Simulation summary

When NbMoSe4 in Amm2 is calculated with r2SCAN+D3(BJ), the density is 6.564 g/cm³ and the mean distance to the nearest neighbour is 2.560 Å.
We ran HSE06 on NaSnF₂I in P2₁/m and found that its density is 4.293 g/cm³, its mean distance to the nearest neighbour is 2.450 Å, its lattice constant a is 7.219 Å, its lattice constant b is 4.148 Å, its lattice constant c is 8.120 Å and its β of the conventional cell is 102.7 °.
When Ag7Ga in Fmmm is calculated with r2SCAN, the density is 10.02 g/cm³, the mean distance to the nearest neighbour is 2.856 Å, the lattice constant a is 5.794 Å, the lattice constant b is 8.175 Å, the lattice constant c is 11.54 Å and the mean distance from the Ga site to its 12 nearest neighbours is 2.879 Å.
When CdSnSTe in P4/mmm is calculated with r2SCAN, the density is 6.122 g/cm³, the mean distance to the nearest neighbour is 2.878 Å, the lattice constant a is 4.291 Å, the lattice constant c is 5.756 Å and the mean distance from the Cd site to its 6 nearest neighbours is 2.982 Å.
We ran PBEsol on La₂Co₁₇ intermetallic in R3̄m and found that its density is 8.912 g/cm³, its mean distance to the nearest neighbour is 2.418 Å, its lattice constant a is 8.288 Å, its lattice constant c is 12.03 Å and its mean distance from the Co site to its first shell of neighbours is 2.476 Å.
We ran r2SCAN on Zr3Bi2Ga in Cmcm and found that its density is 8.805 g/cm³, its mean distance to the nearest neighbour is 2.841 Å, its lattice constant a is 3.804 Å, its lattice constant b is 10.64 Å, its lattice constant c is 14.20 Å and its mean distance from the Ga site to its 7 nearest neighbours is 2.866 Å.
We ran r2SCAN on TaNb₃B₄ (tantalum niobium boride) in Pm3̄m (-1.6% strain applied along the [110] axis) and found that its density is 8.633 g/cm³, its mean distance to the nearest neighbour is 2.290 Å, its shortest distance from B to its first shell of neighbours is 2.290 Å, its longest distance from B to its first shell of neighbours is 2.305 Å and its mean transverse strain is 0.425 %.
When MgLa₃Ru intermetallic in Pm3̄m (+0.5% equibiaxial strain in (001)) is calculated with r2SCAN, the density is 5.289 g/cm³, the mean distance to the nearest neighbour is 2.996 Å, the shortest distance from Mg to its first shell of neighbours is 3.913 Å, the longest distance from Mg to its first shell of neighbours is 3.930 Å and the strain normal to the (001) plane is -0.353 %.
When AuPd₂InSn₄ intermetallic in P3̄m1 is calculated with r2SCAN, the density is 9.139 g/cm³, the mean distance to the nearest neighbour is 2.755 Å, the lattice constant a is 4.357 Å, the lattice constant c is 11.04 Å and the mean distance from the Pd site to its 8 nearest neighbours is 2.769 Å.
We ran HSE06 on Mg₃HgZnSe₅ (magnesium mercury zinc selenide) in R3m and found that its density is 4.638 g/cm³, its mean distance to the nearest neighbour is 2.553 Å, its lattice constant a is 4.205 Å, its lattice constant c is 51.46 Å and its mean distance from the Se site to its 4 nearest neighbours is 2.576 Å.
We ran r2SCAN on K₂PdS₂ (potassium palladium sulfide) in Pbam and found that its density is 3.379 g/cm³, its mean distance to the nearest neighbour is 2.733 Å, its lattice constant a is 6.899 Å, its lattice constant b is 9.971 Å, its lattice constant c is 3.553 Å and its shortest distance from Pd to another atom is 2.375 Å.
We ran PBEsol on NiGaF₆ (nickel gallium fluoride) in R3̄ (antiferromagnetic order between adjacent (0001) planes) and found that its density is 4.521 g/cm³ and its mean distance to the nearest neighbour is 1.878 Å.
We ran r2SCAN on Ba₂Pt₂Pd₂As₃ (barium platinum palladium arsenide) in I4̄m2 and found that its density is 9.196 g/cm³, its mean distance to the nearest neighbour is 2.705 Å, its lattice constant a is 4.427 Å, its lattice constant c is 20.31 Å and its mean distance from the As site to its first shell of neighbours is 2.607 Å.
We ran HSE06 on LiAgIn₂Sn₂Se₈ in Imm2 and found that its density is 5.599 g/cm³, its mean distance to the nearest neighbour is 2.630 Å, its lattice constant a is 7.977 Å, its lattice constant b is 8.001 Å, its lattice constant c is 11.28 Å and its mean distance from the In site to its 6 nearest neighbours is 2.753 Å.
We ran r2SCAN on GaY₂N₃ (gallium yttrium nitride) in Amm2 and found that its density is 5.232 g/cm³, its mean distance to the nearest neighbour is 2.161 Å, its lattice constant a is 4.816 Å, its lattice constant b is 3.805 Å, its lattice constant c is 20.06 Å and its mean distance from the Y site to its first shell of neighbours is 2.271 Å.
We ran r2SCAN on Y₅La₃Sb₈ (yttrium lanthanum antimonide) in R3̄m and found that its density is 5.967 g/cm³, its mean distance to the nearest neighbour is 3.145 Å, its lattice constant a is 8.976 Å, its lattice constant c is 21.96 Å and its mean distance from the La site to its 6 nearest neighbours is 3.229 Å.
When SmAu₂Ge₂ (samarium gold germanide) in I4/mmm is calculated with PBEsol, the density is 11.42 g/cm³, the mean distance to the nearest neighbour is 2.678 Å, the lattice constant a is 4.401 Å, the lattice constant c is 10.36 Å and the mean distance from the Au site to its 4 nearest neighbours is 2.594 Å.
We ran rVV10 on C2H5SbO2 in P1 (at 4 GPa) and found that its density is 3.037 g/cm³, its mean distance to the nearest neighbour is 1.300 Å and its mean distance from the Sb site to its 3 nearest neighbours is 1.891 Å.
We ran PBEsol on CrIrCoSn intermetallic in F4̄3m and found that its density is 12.29 g/cm³, its mean distance to the nearest neighbour is 2.646 Å, its lattice constant a is 6.110 Å and its mean distance from the Cr site to its 8 nearest neighbours is 2.646 Å.
We ran r2SCAN on CeCuO3 in R-3c and found that its density is 7.316 g/cm³, its mean distance to the nearest neighbour is 2.047 Å, its lattice constant a is 5.537 Å, its lattice constant c is 12.91 Å and its mean distance from the Ce site to its 9 nearest neighbours is 2.559 Å.
We ran r2SCAN on RuZrWN₂ (ruthenium zirconium tungsten nitride) in R3m and found that its density is 11.11 g/cm³, its mean distance to the nearest neighbour is 2.112 Å, its lattice constant a is 3.109 Å, its lattice constant c is 21.66 Å and its mean distance from the W site to its 3 nearest neighbours is 2.155 Å.
We ran r2SCAN on Cu₂ZnSnS₄ (copper zinc tin sulfide) in Aem2 and found that its density is 4.550 g/cm³, its mean distance to the nearest neighbour is 2.296 Å, its lattice constant a is 7.684 Å, its lattice constant b is 7.745 Å and its lattice constant c is 10.78 Å. Experimentally, Cu2ZnSnS4 (tetragonal) has a density of 4.55 g/cm³ (calculated from X-ray cell).
We ran r2SCAN on RuPtAl₂ intermetallic in Fmm2 and found that its density is 10.68 g/cm³, its mean distance to the nearest neighbour is 2.576 Å, its lattice constant a is 6.044 Å, its lattice constant b is 12.10 Å and its lattice constant c is 11.91 Å.
When NaZnCdInS4 in P1 (P1 order with 80% unlike pairs) is calculated with r2SCAN, the density is 3.828 g/cm³, the mean distance to the nearest neighbour is 2.416 Å, the lattice constant a is 7.706 Å, the lattice constant b is 8.068 Å and the lattice constant c is 8.078 Å.
When CuAgSi4Sb6 in Cm is calculated with PBEsol, the density is 5.195 g/cm³, the mean distance to the nearest neighbour is 2.552 Å, the lattice constant a is 7.383 Å, the lattice constant b is 12.65 Å, the lattice constant c is 7.382 Å and the β of the conventional cell is 109.9 °.
We ran r2SCAN on Zr₃Pd₃Al₂Ga intermetallic in Amm2 (ordered, space group Amm2, 50% unlike pairs) and found that its density is 7.510 g/cm³, its mean distance to the nearest neighbour is 2.676 Å, its lattice constant a is 7.069 Å, its lattice constant b is 12.48 Å and its lattice constant c is 7.182 Å.
When BeHg₃Se₃Te in Amm2 is calculated with r2SCAN, the density is 7.329 g/cm³, the mean distance to the nearest neighbour is 2.526 Å, the lattice constant a is 4.248 Å, the lattice constant b is 8.545 Å, the lattice constant c is 12.18 Å and the mean distance from the Be site to its 4 nearest neighbours is 2.388 Å.
When TiMo2Si2C5 in P3m1 is calculated with r2SCAN, the density is 4.987 g/cm³, the mean distance to the nearest neighbour is 1.947 Å, the lattice constant a is 3.165 Å, the lattice constant c is 13.67 Å and the mean distance from the Ti site to its 4 nearest neighbours is 2.020 Å.
We ran r2SCAN on NbWMn₂ intermetallic in P4/mmm (ordered, space group P4/mmm, 67% unlike pairs) and found that its density is 11.75 g/cm³, its mean distance to the nearest neighbour is 2.602 Å, its lattice constant a is 6.019 Å and its lattice constant c is 6.033 Å.
When BaHgSi (barium mercury silicide) in P6₃/mmc is calculated with PBEsol, the density is 7.145 g/cm³, the mean distance to the nearest neighbour is 2.921 Å, the lattice constant a is 4.514 Å, the lattice constant c is 9.641 Å and the mean distance from the Hg site to its 3 nearest neighbours is 2.606 Å.
When BaSr₂CdTe₄ (barium strontium cadmium telluride) in P2/m is calculated with PBEsol, the density is 5.444 g/cm³, the mean distance to the nearest neighbour is 3.195 Å, the lattice constant a is 8.081 Å, the lattice constant b is 4.615 Å, the lattice constant c is 8.155 Å and the β of the conventional cell is 110.3 °.
We ran r2SCAN on CuAlTe₂ (copper aluminum telluride) in R3m and found that its density is 5.213 g/cm³, its mean distance to the nearest neighbour is 2.569 Å, its lattice constant a is 4.282 Å, its lattice constant c is 20.80 Å and its mean distance from the Te site to its 4 nearest neighbours is 2.626 Å. As measured, CuAlTe2 (chalcopyrite, I-42d) has a density of 5.47 g/cm³ (298 K).